At the r2SCAN shifted to the HSE06 gap level, RbK2SbF6 (R3) shows an ordinary-ray index of refraction at a wavelength of 589 nm of 1.54 and a refractive index nc at 589 nm of 1.50.
According to r2SCAN meta-GGA, YHf4Zn5 (P4/mmm) has an unscreened Drude plasma energy of 2.46 eV, a minimum unscreened plasma energy over polarizations of 1.50 eV, a lowest plasmon energy of 14.88 eV, a solar-weighted absorptance of an optically thick sample of 45 %, a daylight transmission at 10 nm thickness of 19 % and a width of the energy range where the principal components of Re ε differ in sign of 0.00 eV.
According to r2SCAN+rVV10, SrLa2AlN (P4/mmm) has an interband imaginary permittivity ε″ at 0.5 eV of 24, an interband imaginary permittivity ε″ at 0.75 eV of 16, an interband imaginary permittivity ε″ at 1 eV of 18, an interband imaginary permittivity ε″ at 1.25 eV of 20, an interband imaginary permittivity ε″ at 1.5 eV of 18 and an interband imaginary permittivity ε″ at 2 eV of 18.
According to r2SCAN+rVV10, Rb2LiIrCl6 (P-3m1) has an electron effective mass in the ab plane of 1.0 m0 and an effective electron mass in the c direction of 9.5 m0.
According to r2SCAN+rVV10, RbLaI4 (C2/c) has a Vzz(Rb) of 2.70 ×10²¹ V/m², an electric field gradient asymmetry η at the rubidium nucleus of 0.58, a Rb quadrupolar coupling constant CQ (absolute value) of 8.72 MHz, a maximum rubidium nuclear quadrupole resonance (NQR) frequency of 4.60 MHz, a Vzz(La) of 2.78 ×10²¹ V/m² and an electric field gradient asymmetry η at the lanthanum nucleus of 0.62.
At the r2SCAN meta-GGA level, Ti2SiN (P63/mmc) shows a reflection dip wavelength λ_dip of 670 nm and a reflectance at the dip minimum of 49 %.
According to r2SCAN meta-GGA, CmP5 (P21/m) has a V/N of 21 Å³ per atom.
According to r2SCAN meta-GGA, Sr2Rh2CuGe3 (Amm2) has an interband imaginary permittivity ε″ at 0.5 eV of 31, an interband imaginary permittivity ε″ at 0.75 eV of 25, an interband imaginary permittivity ε″ at 1 eV of 21, an interband imaginary permittivity ε″ at 1.25 eV of 23, an interband imaginary permittivity ε″ at 1.5 eV of 23 and an interband imaginary permittivity ε″ at 2 eV of 15.